DFT results

The (001) facet of GaInAu3Sb (P21/m, no. 11) (8.1 Å thick film) was studied in PBEsol, where its electron work function equals 4.36 eV.